At the r2SCAN+rVV10 level, the etch step (*O)ZrF3 + HF(g) → *OH + ZrF4(g) (HF breaking the last Zr-O back bond; once the site has reacted with 2 HF; Zr in place of the reacting Si atom; the site also has a dative bond to *OH) on hydroxylated (101) face of α-cristobalite (SiO2) bearing 4.9 Q³ silanols per nm² (1.63 nm² cell) (remark: not checked against measurements) shows an energy of adsorption before reaction (negative = favourable) of -0.61 eV, an energy of the separated products relative to the separated reactants of 0.90 eV, a ΔE_rxn (separated reactants → separated products, best site found) of 0.79 eV, a ΔE (separated reactants → adsorbed products) of -0.82 eV and a desorption energy of the gas-phase product of 1.72 eV. At the HSE06-D3(BJ)//r2SCAN+rVV10 level, the etch step (*Ge)2(*GeH)Ge(SH) + H2O(g) → (*Ge)2(*GeH)Ge(OH) + H2S(g) (H2O replacing SH) on Ge(100)-(2×1):H,SH in which every dimer carries one SH and one H and every SH sits on the same side of the row (at a site where one Ge atom starts bonded to S at 2.26, Ge at 2.45, Ge at 2.46, Ge at 2.50 Å, 1.28 nm² cell) (remark: not checked against measurements) shows an adsorption energy of the reactant in the initial state, negative when bound of -0.41 eV, a net reaction energy including product desorption, relative to the separated reactants of 0.66 eV, an overall reaction energy at the most favorable site found, separated reactants to separated products of 0.57 eV, a ΔE_rxn (separated reactants → adsorbed products, before desorption) of 0.28 eV and a product desorption energy of 0.38 eV. At the rev-vdW-DF2//r2SCAN+rVV10 level, the reaction O-SiH(NMe2)2* + H2O → O-SiH(NMe2)(OH)* + HNMe2 (co-reactant's ligand exchange; following O-H* + SiH(NMe2)3 → O-SiH(NMe2)2* + HNMe2; the grafted Si is bonded to one O of the surface) on hydroxylated monoclinic HfO2(-111), with 2.3 terminal OH and 2.3 bridging OH per nm² (1.31 nm² cell) (remark: not checked against measurements) shows a pre-reaction adsorption energy (negative = energetically favorable) of -1.25 eV and an energy of the separated products relative to the separated reactants of -0.98 eV. According to HSE06-D3(BJ)//r2SCAN+rVV10, the reaction SiH3CH3(g) → SiH2CH3* + H* (dissociative adsorption) at two top atoms that face each other across a trough (bare Si and bare Si) on otherwise H-terminated Si(110) (1.25 nm² cell) (remark: not checked against measurements) has a ΔE_ads before reaction (negative if bound) of -0.40 eV and an E(product) − E(separated reactants) of -2.57 eV. According to RPBE//r2SCAN+rVV10, the reaction Al-N-H* + Si2Cl6 → Al-N-Si(SiCl3)Cl2* + HCl (next cycle's ligand exchange; following N-H* + AlMe3 → N-AlMe2* + CH4 and then N-AlMe2* + NH3 → N-AlMe(NH2)* + CH4 and then N-AlMe(NH2)* + NH3 → N-Al(NH2)2* + CH4; the grafted Al is bonded to one N and two NH2 of the surface; SiCl3 = trichlorosilyl) on (0001) surface of β-Si3N4 covered with NH2 (6.0 nm⁻²) and NH (6.0 nm⁻²) (1.50 nm² cell) (remark: not checked against measurements) has a pre-reaction adsorption energy (negative = energetically favorable) of -0.41 eV, an energy of the separated products relative to the separated reactants of 0.10 eV, an overall reaction energy at the most favourable site found (isolated reactants → isolated products) of 0.03 eV, an energy of the adsorbed products relative to the separated reactants, prior to desorption of -0.15 eV and a desorption energy of the gas-phase product of 0.25 eV.